pristine GaAs(110) after adsorption of 6.7 HCl/nm², removal of one surface atom as GaCl(g), simulation cell with a 1.35 nm² cross-section parallel to the surface; rev-vdW-DF2//r²SCAN+rVV10 (remark: not checked against measurements; a rebuilt layer, which a real surface needn't reach; an upper bound); E_rem, lowest value among the sites found, any ligands sourced from the surface 1.69 eV
initially bare Pd(111), after adsorbing 1.3 Br per nm², removal of one surface atom as Pd(g), 0.79 nm² cell; rev-vdW-DF2//r²SCAN+rVV10 (remark: not checked against measurements; an upper bound; its electronic state is in doubt; r2SCAN+rVV10's magnetism here may be an artefact); E_rem, lowest value among the sites found, any ligands sourced from the surface 4.89 eV
initially unpassivated ruthenium (0001) surface with iodine adsorbed to an areal density of 7.9 atoms/nm², removal of one surface atom as RuI4(g), simulation cell with a 0.76 nm² cross-section parallel to the surface; rev-vdW-DF2//r²SCAN+rVV10 (remark: not checked against measurements; an upper bound); E_rem, lowest value among the sites found, any ligands sourced from the surface 6.65 eV
initially unpassivated rhodium (111) surface with oxygen adsorbed to an areal density of 8.0 atoms/nm², removal of one surface atom as Rh(g), simulation cell with a 0.75 nm² cross-section parallel to the surface; rev-vdW-DF2//r²SCAN+rVV10 (remark: not checked against measurements; an upper bound; r2SCAN+rVV10's magnetism here may be an artefact); E_rem, lowest value among the sites found, any ligands sourced from the surface 7.25 eV
Cl-capped Ge(100)-(2×1) dimer surface, one Cl per dimer atom, after F substitution of 1.6 Cl per square nanometre, removal of one surface atom as GeF(g), simulation cell with a 1.28 nm² cross-section parallel to the surface; rev-vdW-DF2//r²SCAN+rVV10 (remark: not checked against measurements; an upper bound); E_rem, lowest value among the sites found, any ligands sourced from the surface 3.69 eV
fluorinated anatase TiO2(101), with 5.2 terminal F and 5.2 bridging F per nm², after adsorbing 5.2 HF per nm², removal of one surface atom as TiF4(g), 1.16 nm² cell; r²SCAN+rVV10 (remark: not checked against measurements; a rebuilt layer, which a real surface needn't reach; an upper bound); E_rem, lowest value among the sites found, any ligands sourced from the surface 4.27 eV
rearranged form of fluorinated hexagonal La2O3(0001), with F, after adsorbing 3.3 HF per nm², removal of one surface atom as LaF3(g), 1.20 nm² cell; rev-vdW-DF2//r²SCAN+rVV10 (remark: not checked against measurements; a rebuilt layer, which a real surface needn't reach; an upper bound); E_rem, lowest value among the sites found, any ligands sourced from the surface 4.66 eV
Cl adsorbed on clean InP(110), coverage 2.7 nm⁻², removal of one surface atom as PCl3(g), simulation cell with a 1.47 nm² cross-section parallel to the surface; rev-vdW-DF2//r²SCAN+rVV10 (remark: not checked against measurements; a rebuilt layer, which a real surface needn't reach; an upper bound); E_rem, lowest value among the sites found, any ligands sourced from the surface 3.61 eV
initially bare C-type (bixbyite) Y₂O₃(111) after 2-for-1 substitution of Br for O at 6.2 O sites per square nanometer, removal of one surface atom as YBr3(g), simulation cell with a 1.94 nm² cross-section parallel to the surface; rev-vdW-DF2//r²SCAN+rVV10 (remark: not checked against measurements; a rebuilt layer, which a real surface needn't reach; an upper bound); E_rem, lowest value among the sites found, any ligands sourced from the surface 2.34 eV
initially unpassivated iridium (100) surface with chlorine adsorbed to an areal density of 10.2 atoms/nm², removal of one surface atom as IrCl(g), simulation cell with a 1.18 nm² cross-section parallel to the surface; r²SCAN+rVV10 (remark: not checked against measurements; an upper bound); E_rem, lowest value among the sites found, any ligands sourced from the surface 7.13 eV
initially clean monoclinic WO₃(001) with 5.5 HF per nm² adsorbed, removal of one surface atom as WO2F2(g), simulation cell with a 1.08 nm² cross-section parallel to the surface; rev-vdW-DF2//r²SCAN+rVV10 (remark: not checked against measurements; an upper bound); E_rem, lowest value among the sites found, any ligands sourced from the surface 3.84 eV
F adsorbed on clean HfN(100), coverage 9.8 nm⁻², removal of one surface atom as NF3(g), simulation cell with a 0.81 nm² cross-section parallel to the surface; rev-vdW-DF2//r²SCAN+rVV10 (remark: not checked against measurements; a rebuilt layer, which a real surface needn't reach; an upper bound; r2SCAN+rVV10's magnetism here may be an artefact); E_rem, lowest value among the sites found, any ligands sourced from the surface 16.64 eV
α-quartz SiO2(10-10) with 7.6 vicinal silanols per nm², after adsorbing 1.5 HCl per nm², removal of one surface atom as H2O(g), simulation cell with a 1.31 nm² cross-section parallel to the surface; RPBE//r²SCAN+rVV10 (remark: not checked against measurements; an upper bound); E_rem, lowest value among the sites found, any ligands sourced from the surface 0.68 eV
rearranged form of amorphous Al2O3 with OH, after replacing 3.6 OH per nm² by Cl, removal of one surface atom as AlCl3(g), 1.11 nm² cell; HSE06//r²SCAN+rVV10 (remark: not checked against measurements; a rebuilt layer, which a real surface needn't reach; an upper bound; one patch of a glass that a learned potential made); E_rem, lowest value among the sites found, any ligands sourced from the surface 5.43 eV
AlN(10-10), with one OH on each top Al and one H on each top N, after adsorbing 8.6 HCl per nm², removal of one surface atom as NH3(g), 0.93 nm² cell; r²SCAN+rVV10 (remark: not checked against measurements; a rebuilt layer, which a real surface needn't reach; an upper bound; the starting surface has a lower form); E_rem, lowest value among the sites found, any ligands sourced from the surface 1.78 eV
restructured clean m-ZrO₂(001) after adsorption of 8.4 HBr molecules per nm², removal of one surface atom as H2O(g), simulation cell with a 1.07 nm² cross-section parallel to the surface; r²SCAN+rVV10 (remark: not checked against measurements; a rebuilt layer, which a real surface needn't reach; an upper bound); E_rem, lowest value among the sites found, any ligands sourced from the surface 1.07 eV
GaN(0001), with NH2 on three in four of the top Ga atoms and NH3 on the rest, after adsorbing 1.0 HF per nm², removal of one surface atom as NH3(g), 1.05 nm² cell; rev-vdW-DF2//r²SCAN+rVV10 (remark: not checked against measurements; an upper bound; the polar slab has an unscreened field); E_rem, lowest value among the sites found, any ligands sourced from the surface 0.30 eV
diamond (100) surface, initially bare with (2×1) symmetric dimers, with 11.9 × 10¹⁴ Cl atoms/cm² adsorbed, removal of one surface atom as CCl4(g), simulation cell with a 1.01 nm² cross-section parallel to the surface; RPBE//r²SCAN+rVV10 (remark: not checked against measurements; an upper bound; its electronic state is in doubt; r2SCAN+rVV10's magnetism here may be an artefact); E_rem, lowest value among the sites found, any ligands sourced from the surface -0.43 eV
pristine rutile GeO₂(110) after substitution of 2 Cl for each of 2.8 O/nm², removal of one surface atom as GeCl4(g), simulation cell with a 1.07 nm² cross-section parallel to the surface; HSE06//r²SCAN+rVV10 (remark: not checked against measurements; an upper bound; sensitive to the slab's thickness); E_rem, lowest value among the sites found, any ligands sourced from the surface 1.46 eV
restructured clean m-HfO₂(001) after adsorption of 8.5 HBr molecules per nm², removal of one surface atom as H2O(g), simulation cell with a 1.05 nm² cross-section parallel to the surface; rev-vdW-DF2//r²SCAN+rVV10 (remark: not checked against measurements; a rebuilt layer, which a real surface needn't reach; an upper bound); E_rem, lowest value among the sites found, any ligands sourced from the surface 1.20 eV
initially unpassivated gold (100) surface with hydrogen adsorbed to an areal density of 5.9 atoms/nm², removal of one surface atom as AuH(g), simulation cell with a 1.34 nm² cross-section parallel to the surface; rev-vdW-DF2//r²SCAN+rVV10 (remark: not checked against measurements; an upper bound); E_rem, lowest value among the sites found, any ligands sourced from the surface 2.70 eV
initially bare amorphous InGaZnO4, after adsorbing 6.0 HCl per nm², removal of one surface atom as InCl3(g), 1.16 nm² cell; RPBE//r²SCAN+rVV10 (remark: not checked against measurements; a rebuilt layer, which a real surface needn't reach; an upper bound; one patch of a glass that a learned potential made); E_rem, lowest value among the sites found, any ligands sourced from the surface 2.26 eV
initially bare 4H-SiC(11-20), after adsorbing 3.7 S per nm², removal of one surface atom as CS2(g), 1.07 nm² cell; rev-vdW-DF2//r²SCAN+rVV10 (remark: not checked against measurements; an upper bound); E_rem, lowest value among the sites found, any ligands sourced from the surface 5.33 eV
initially unpassivated silver (111) surface with bromine adsorbed to an areal density of 13.9 atoms/nm², removal of one surface atom as AgBr(g), simulation cell with a 0.86 nm² cross-section parallel to the surface; RPBE//r²SCAN+rVV10 (remark: not checked against measurements; a rebuilt layer, which a real surface needn't reach; an upper bound); E_rem, lowest value among the sites found, any ligands sourced from the surface 1.11 eV